Simulation summary

[r2SCAN+U+rVV10] NiSn2F6 [P-3]: elastic constant C11 = 86.0 GPa, elastic constant C12 = 30.7 GPa, elastic constant C13 = 12.2 GPa, elastic constant C33 = 37.8 GPa, elastic constant C44 = 13.5 GPa, elastic constant C14 = 1.4 GPa
[r2SCAN] Ag2Zn3Ga8 [Cmmm]: Ag 4d orbital occupancy per atom = 9.7, mean energy of the filled silver 4d states measured from the Fermi level = -5.73 eV, Zn 3d orbital occupancy per atom = 9.9, mean energy of the filled zinc 3d states measured from the Fermi level = -7.97 eV, Ga 4s orbital occupancy per atom = 1.3, mean energy of the filled gallium 4s states measured from the Fermi level = -6.10 eV
[r2SCAN] TlCu2O2 [Imma]: hole effective mass along [100] = 2.1 m_0, hole mass along the b-axis = 2.8 m_0, c-axis hole effective mass = 4.8 m_0
[r2SCAN] Nb3Fe7CoAl [P3m1]: absolute value of the nuclear quadrupole coupling constant of aluminum = 0.620 MHz, highest NQR transition frequency for Al = 0.186 MHz
[r2SCAN] Zr3Cu2 [P4/mmm]: D(E_F) = 0.64 per eV per atom
[r2SCAN+U] AcVAsO6 [P312]: electric field gradient V_zz at Ac = -22.0 ×10²¹ V/m², Ac-site field-gradient asymmetry parameter = 0.00, electric field gradient V_zz at V = -9.95 ×10²¹ V/m², V-site field-gradient asymmetry parameter = 0.04, absolute value of the nuclear quadrupole coupling constant of vanadium = 12.5 MHz, highest NQR transition frequency for V = 2.68 MHz
[r2SCAN+rVV10] CuSb6O8(SO4)2 [P-1]: average Bader charge of Cu = 1.21 e, average Bader charge of Sb = 2.04 e, average Bader charge of O = -1.35 e, average Bader charge of S = 4.04 e
[r2SCAN] Gd3BiRh4O14 [R-3m]: Drude plasma frequency = 1.33 eV, square root of the mean-square Fermi velocity = 1.99 ×10⁵ m/s, ρ_0 × λ = 59.5 ×10⁻¹⁶ Ω m², min. plasma freq. = 1.15 eV, largest principal plasma frequency = 1.40 eV, ρλ product along the best axis = 53.0 ×10⁻¹⁶ Ω m²